ZrNbTi2O8 in C222 by PET-OMat-S (machine-learned potential) -> K_0 174 GPa